Calculated properties

DFT (r2SCAN) gives Sr₂Ni₃Sb₄ (space group P-4m2, No. 115) an energy of formation of -0.6 eV per atom.